1. BiInY₂ (Cmcm): r2SCAN+rVV10 unscreened plasma energy of free electrons 2.34 eV, least unscreened plasma energy over polarisations 1.44 eV, lowest plasmon 12.99 eV, sunlight absorbed by an opaque piece 56 %, daylight through a 10 nm film 31 %, width of hyperbolic range 0.00 eV
2. B₆CeCr₂ (Immm): r²SCAN unscreened plasma energy of free electrons 2.85 eV, least unscreened plasma energy over polarisations 2.61 eV, lowest plasmon 21.75 eV, sunlight absorbed by an opaque piece 42 %, daylight through a 10 nm film 25 %, width of hyperbolic range 0.00 eV
3. Ag₃GaY (Pmmn): r²SCAN unscreened plasma energy of free electrons 4.64 eV, least unscreened plasma energy over polarisations 4.43 eV, lowest plasmon 10.83 eV, plasmonic quality −ε1/ε2 at 633 nm 0.16, sunlight absorbed by an opaque piece 37 %, daylight through a 10 nm film 31 %
4. AuCl₃Cs (Pm-3m): r2SCAN+rVV10 unscreened plasma energy of free electrons 3.86 eV, lowest plasmon 2.06 eV, width of clear window above plasmon 1.02 eV, plasmonic quality −ε1/ε2 at 633 nm 0.83, sunlight absorbed by an opaque piece 48 %, daylight through a 10 nm film 93 %
5. Ge₂PtSrZn (I-4m2): r²SCAN unscreened plasma energy of free electrons 5.10 eV, least unscreened plasma energy over polarisations 4.91 eV, lowest plasmon 14.21 eV, sunlight absorbed by an opaque piece 46 %, daylight through a 10 nm film 32 %, width of hyperbolic range 0.00 eV
6. As₄Ni₄Sr₃ (Immm): r²SCAN unscreened plasma energy of free electrons 3.09 eV, least unscreened plasma energy over polarisations 2.43 eV, lowest plasmon 14.67 eV, sunlight absorbed by an opaque piece 52 %, daylight through a 10 nm film 41 %, width of hyperbolic range 0.00 eV
7. In₄Rh₂Ti₅ (Pbam): r²SCAN unscreened plasma energy of free electrons 2.44 eV, least unscreened plasma energy over polarisations 1.52 eV, lowest plasmon 13.38 eV, sunlight absorbed by an opaque piece 43 %, daylight through a 10 nm film 23 %, width of hyperbolic range 0.00 eV
8. Au₂Bi₄Pd (C2/m): r2SCAN+rVV10 unscreened plasma energy of free electrons 6.25 eV, least unscreened plasma energy over polarisations 4.86 eV, lowest plasmon 10.61 eV, plasmonic quality −ε1/ε2 at 633 nm 1.2, sunlight absorbed by an opaque piece 23 %, daylight through a 10 nm film 24 %
9. Nb₃S₄ (P6₃/m): r²SCAN unscreened plasma energy of free electrons 1.72 eV, least unscreened plasma energy over polarisations 0.87 eV, lowest plasmon 21.92 eV, sunlight absorbed by an opaque piece 58 %, daylight through a 10 nm film 31 %, width of hyperbolic range 0.00 eV
10. BaIn₂Mg₂ (P4/nmm): r²SCAN unscreened plasma energy of free electrons 4.50 eV, least unscreened plasma energy over polarisations 3.82 eV, lowest plasmon 10.14 eV, plasmonic quality −ε1/ε2 at 633 nm 0.08, sunlight absorbed by an opaque piece 40 %, daylight through a 10 nm film 30 %
11. GeNiSr (C2/m): r²SCAN unscreened plasma energy of free electrons 2.96 eV, least unscreened plasma energy over polarisations 2.16 eV, lowest plasmon 12.63 eV, plasmonic quality −ε1/ε2 at 633 nm 0.16, sunlight absorbed by an opaque piece 51 %, daylight through a 10 nm film 44 %
12. Cu₂Mg₈Pd (Immm): r²SCAN unscreened plasma energy of free electrons 6.13 eV, least unscreened plasma energy over polarisations 5.63 eV, lowest plasmon 11.96 eV, plasmonic quality −ε1/ε2 at 633 nm 0.35, sunlight absorbed by an opaque piece 23 %, daylight through a 10 nm film 19 %
13. CrRuTi₂ (P4/mmm): r²SCAN unscreened plasma energy of free electrons 4.82 eV, least unscreened plasma energy over polarisations 4.31 eV, lowest plasmon 10.21 eV, sunlight absorbed by an opaque piece 45 %, daylight through a 10 nm film 13 %, width of hyperbolic range 0.00 eV
14. Hf₃IrRh₂ (P-3m1): r²SCAN unscreened plasma energy of free electrons 5.37 eV, least unscreened plasma energy over polarisations 5.26 eV, lowest plasmon 12.48 eV, plasmonic quality −ε1/ε2 at 633 nm 0.65, sunlight absorbed by an opaque piece 38 %, daylight through a 10 nm film 52 %
15. Ca₂PPd₃ (R-3m): r²SCAN unscreened plasma energy of free electrons 4.76 eV, least unscreened plasma energy over polarisations 4.08 eV, lowest plasmon 11.14 eV, plasmonic quality −ε1/ε2 at 633 nm 0.58, sunlight absorbed by an opaque piece 37 %, daylight through a 10 nm film 39 %
16. AlGa₂La (Cmcm): r²SCAN unscreened plasma energy of free electrons 3.77 eV, least unscreened plasma energy over polarisations 2.88 eV, lowest plasmon 13.27 eV, plasmonic quality −ε1/ε2 at 633 nm 0.35, sunlight absorbed by an opaque piece 37 %, daylight through a 10 nm film 19 %
17. CoGaMnTi (Pmmm): r²SCAN unscreened plasma energy of free electrons 2.01 eV, least unscreened plasma energy over polarisations 1.74 eV, lowest plasmon 17.42 eV, sunlight absorbed by an opaque piece 43 %, daylight through a 10 nm film 18 %, width of hyperbolic range 0.00 eV
18. Rh2TaIn (P4/mmm): r²SCAN unscreened plasma energy of free electrons 5.36 eV, least unscreened plasma energy over polarisations 4.98 eV, lowest plasmon 12.11 eV, plasmonic quality −ε1/ε2 at 633 nm 0.05, sunlight absorbed by an opaque piece 41 %, daylight through a 10 nm film 22 %
19. TbB₁₂ (terbium dodecaboride) (Fm-3m): r²SCAN unscreened plasma energy of free electrons 5.40 eV, lowest plasmon 1.55 eV, width of clear window above plasmon 0.00 eV, sunlight absorbed by an opaque piece 52 %, daylight through a 10 nm film 46 %, mean interband ε2 from 800 to 2500 nm 4.5
20. Ba₂Ga₄InSn₃ (P-4m2): r²SCAN unscreened plasma energy of free electrons 4.71 eV, least unscreened plasma energy over polarisations 1.23 eV, lowest plasmon 11.47 eV, sunlight absorbed by an opaque piece 37 %, daylight through a 10 nm film 15 %, width of hyperbolic range 0.24 eV
21. GaPdPtTi (I-4m2): r²SCAN unscreened plasma energy of free electrons 2.15 eV, least unscreened plasma energy over polarisations 1.87 eV, lowest plasmon 12.99 eV, sunlight absorbed by an opaque piece 45 %, daylight through a 10 nm film 21 %, width of hyperbolic range 0.00 eV
22. Co₃Ti₄V (Pmmm): r²SCAN unscreened plasma energy of free electrons 3.37 eV, least unscreened plasma energy over polarisations 2.99 eV, lowest plasmon 15.58 eV, sunlight absorbed by an opaque piece 46 %, daylight through a 10 nm film 18 %, width of hyperbolic range 0.00 eV
23. Ta12Sn3Sb (Pmmm): r²SCAN unscreened plasma energy of free electrons 3.34 eV, lowest plasmon 19.61 eV, sunlight absorbed by an opaque piece 44 %, daylight through a 10 nm film 18 %, width of hyperbolic range 0.00 eV, mean interband ε2 from 800 to 2500 nm 34
24. Al₃NiSc₄ (P4/mmm): r²SCAN unscreened plasma energy of free electrons 3.45 eV, least unscreened plasma energy over polarisations 3.02 eV, lowest plasmon 14.41 eV, plasmonic quality −ε1/ε2 at 633 nm 0.02, sunlight absorbed by an opaque piece 45 %, daylight through a 10 nm film 23 %
25. Ba2Cu2Ga (R-3m): r2SCAN+rVV10 unscreened plasma energy of free electrons 3.79 eV, least unscreened plasma energy over polarisations 2.34 eV, lowest plasmon 8.87 eV, plasmonic quality −ε1/ε2 at 633 nm 0.33, sunlight absorbed by an opaque piece 44 %, daylight through a 10 nm film 42 %
26. Fe₂Pt₃Zn (P4/mmm): r²SCAN unscreened plasma energy of free electrons 6.43 eV, least unscreened plasma energy over polarisations 6.30 eV, plasmonic quality −ε1/ε2 at 633 nm 0.04, sunlight absorbed by an opaque piece 37 %, daylight through a 10 nm film 18 %, width of hyperbolic range 0.00 eV
27. GaIn₂Se₄ (I-42m): r2SCAN+rVV10 unscreened plasma energy of free electrons 3.13 eV, least unscreened plasma energy over polarisations 2.21 eV, lowest plasmon 1.21 eV, width of clear window above plasmon 0.00 eV, sunlight absorbed by an opaque piece 72 %, daylight through a 10 nm film 75 %
28. Pd₂SbTi (P4/mmm): r²SCAN unscreened plasma energy of free electrons 3.47 eV, least unscreened plasma energy over polarisations 3.10 eV, lowest plasmon 16.78 eV, sunlight absorbed by an opaque piece 46 %, daylight through a 10 nm film 24 %, width of hyperbolic range 0.00 eV
29. Ge₃SrY (Cmcm): r²SCAN unscreened plasma energy of free electrons 2.94 eV, least unscreened plasma energy over polarisations 2.10 eV, lowest plasmon 13.82 eV, sunlight absorbed by an opaque piece 51 %, daylight through a 10 nm film 35 %, width of hyperbolic range 0.00 eV
30. Ba₂SbSe₃ (Immm): r2SCAN+rVV10 unscreened plasma energy of free electrons 2.56 eV, least unscreened plasma energy over polarisations 0.25 eV, lowest plasmon 1.40 eV, width of clear window above plasmon 1.73 eV, sunlight absorbed by an opaque piece 62 %, daylight through a 10 nm film 74 %
31. IrRhY₂ (P4/mmm): r²SCAN unscreened plasma energy of free electrons 3.72 eV, least unscreened plasma energy over polarisations 3.63 eV, lowest plasmon 10.77 eV, plasmonic quality −ε1/ε2 at 633 nm 0.77, sunlight absorbed by an opaque piece 37 %, daylight through a 10 nm film 47 %
32. MgNi₂Ti (P4/mmm): r²SCAN unscreened plasma energy of free electrons 5.32 eV, lowest plasmon 14.02 eV, sunlight absorbed by an opaque piece 44 %, daylight through a 10 nm film 29 %, width of hyperbolic range 0.00 eV, mean interband ε2 from 800 to 2500 nm 22